Simulation summary

Calculations on a Ta dopant on a Zr site (Ta_Zr) in ZrMoTe4 (space group P21/m) (x_Ta = 25%) with rVV10 yield a lattice constant a of 6.568 Å, a lattice constant b of 3.719 Å, a lattice constant c of 14.15 Å, a mean distance from the doped site to its 6 nearest neighbours of 2.849 Å and a change in volume per atom of -1.091 %.
With GGA-PBEsol, we obtain for the (001) surface of V2NbTa2C5 (space group Immm) (15.3 Å film) a density of states within about 0.2 eV of the Fermi level of 0.537 states/eV per atom.
Calculations on the (001) surface of α-PbF2 (space group Pnma) (11.5 Å film) with r²SCAN yield a mean distance to the nearest neighbour of 2.381 Å, a distance between the film's outermost nuclei of 9.699 Å and a shortest distance between two atoms of 2.269 Å.
With HSE06@PBE, we obtain for Mg2SnSiN4 (space group I-4) a computed band gap of 3.2 eV.
With PBE+D3(BJ), we obtain for InAl4P3As2 (space group Cm) (remark: doubtful) a hole mass (harmonic mean over directions) of 0.442 m_e.
With LDA, we obtain for a two-dimensional crystal of CdI2-type SnSe2 (1 layer thick) a computed band gap of 0.6 eV. Experimentally, bulk SnSe2 (P-3m1) has a band gap of 1.02 eV.
Calculations on a (010)-oriented surface of RuNiGe2 (space group Pmn21) (5.6 Å thick) with GGA-PBEsol yield a computed band gap of 0.0 eV.
With HSE, we obtain for a (11-20)-oriented surface of SiGe (space group P3m1) (slab thickness 3.9 Å, H-passivated) an ionization potential of 5.5 eV.